Within RPBE, interstitial S atom at a basal edge dislocation with b = 1/3⟨11-20⟩ in cobalt (P6₃/mmc) (b = 1/3⟨11-20⟩, line direction ⟨1-100⟩, slip plane (0001), one defect per 8.7 Å of dislocation line) is found to have a nearest-neighbor distance of S at the dislocation core of 2.11 Å, a Löwdin Q(S), core site of -0.23 e, a m_Hirshfeld(S) at the dislocation core of 0.01 μ_B, a distance from the dislocation core center to the most stable site of 2.2 Å and an excess Voronoi volume of its most stable site in the clean dislocation core of 4.6 %.
S on As's site at the perfect screw dislocation in GaAs (F-43m) (Burgers vector 1/2⟨110⟩, line along ⟨110⟩, core structure: glide set, reconstructed with a double period, one defect per 16.0 Å of line) was studied in r²SCAN, where its shortest bond length of S at the dislocation core in the -1 charge state equals 2.3 Å, its Löwdin charge on S at the dislocation core in charge state -1 equals -0.16 e, its lowest-energy site to core center distance (q = -1) equals 0.9 Å and its Voronoi excess volume, before segregation, of its most favourable core site at charge -1 equals 5.6 %.